{"formula": "Ga4HgSb4Te", "sg": "R3m", "xc": "r²SCAN", "ρ [g/cc]": 6.05, "energy above the convex hull of competing phases [meV atom⁻¹]": 8, "atomisation energy per atom [eV per atom]": 2.65}
{"formula": "YS", "sg": "Pm-3m", "xc": "r²SCAN", "ρ [g/cc]": 5.04, "energy above the convex hull of competing phases [meV atom⁻¹]": 386, "atomisation energy per atom [eV per atom]": 5.41, "electronic DOS g(EF) [per eV per atom]": 0.33, "measured": "YS (Fm-3m): density = 4.83 g/cm³"}
{"formula": "Zn3Rh4La2", "sg": "R-3m", "xc": "r²SCAN", "ρ [g/cc]": 9.02, "energy above the convex hull of competing phases [meV atom⁻¹]": 225, "atomisation energy per atom [eV per atom]": 4.23, "electronic DOS g(EF) [per eV per atom]": 0.75}
{"formula": "ordered HgSe0.8S0.2", "sg": "R3m", "xc": "r²SCAN", "ρ [g/cc]": 7.78, "energy above the convex hull of competing phases [meV atom⁻¹]": 15, "atomisation energy per atom [eV per atom]": 1.78, "electronic DOS g(EF) [per eV per atom]": 0.01}
{"formula": "InZnAgTe3", "sg": "Cm", "xc": "r²SCAN+rVV10", "ρ [g/cc]": 5.88, "energy above the convex hull of competing phases [meV atom⁻¹]": 14, "atomisation energy per atom [eV per atom]": 2.88}
{"formula": "zinc blende GaAs", "xc": "r²SCAN", "ρ [g/cc]": 5.28, "energy above the convex hull of competing phases [meV atom⁻¹]": -454, "atomisation energy per atom [eV per atom]": 3.31, "measured": "density = 5.31 g/cm³ (crystalline), cohesive energy = 146 kcal/mol"}
{"formula": "Ti3InN2", "sg": "P6_3/mmc", "xc": "r²SCAN", "ρ [g/cc]": 6.25, "energy above the convex hull of competing phases [meV atom⁻¹]": 19, "atomisation energy per atom [eV per atom]": 5.78, "electronic DOS g(EF) [per eV per atom]": 0.54}
{"formula": "VMnS3", "sg": "P2_1/m", "xc": "r²SCAN", "ρ [g/cc]": 3.82, "energy above the convex hull of competing phases [meV atom⁻¹]": 40, "atomisation energy per atom [eV per atom]": 4.39, "electronic DOS g(EF) [per eV per atom]": 0.34}